With r2SCAN, we obtain for B₄N₂PAs (space group P3m1) an energy of formation of -0.14 eV per atom.
With PBEsol, we obtain for chalcopyrite CuInTe₂ (biaxially strained by -1% in the (110) plane) (remark: without LO-TO splitting) a top optical phonon of 185 cm⁻¹.
With r2SCAN+rVV10, we obtain for AlGeTe3 (space group P-31m) a hole mass (harmonic mean over directions) of 0.320 m_e.
Calculations on Ca₂AgCd (space group P4/mmm) with PBEsol yield a resistivity at 300 K of 12.6 μΩ cm.